DFT results

## MgZnF<sub>4</sub> (Cmmm), sheared by +4.5% between the [010] and [001] axes
HSE06@PBE results
theoretical band gap E<sub>g</sub>: 7.3 eV

## Si<sub>3</sub>N<sub>4</sub> (Fd-3m), at the lattice parameters of Ge<sub>3</sub>N<sub>4</sub>
HSE06@PBE results
theoretical band gap E<sub>g</sub>: 3.9 eV
measured: unstrained Si3N4 (amorphous): band gap = 5.0 eV (stoichiometric)

## Ru<sub>2</sub>AlO<sub>4</sub> (Fd-3m)
PBE results
theoretical band gap E<sub>g</sub>: 0.0 eV

## Sn<sub>2</sub>PI (Pmc2<sub>1</sub>)
r2SCAN+rVV10 results
theoretical band gap E<sub>g</sub>: 0.0 eV

## InAlO3 (R32)
GW (G₀W₀@PBEsol) results
theoretical band gap E<sub>g</sub>: 4.0 eV

## InB<sub>2</sub>N<sub>2</sub>P (Amm2)
PBE0 results
theoretical band gap E<sub>g</sub>: 2.1 eV

## InScZnO<sub>4</sub> (R3m), at the lattice parameters of InGaZnO<sub>4</sub>
LDA results
theoretical band gap E<sub>g</sub>: 2.1 eV

## Pt<sub>2</sub>GeNi (Pmn2<sub>1</sub>), at the lattice parameters of Pt<sub>2</sub>GeSi
LDA results
theoretical band gap E<sub>g</sub>: 0.0 eV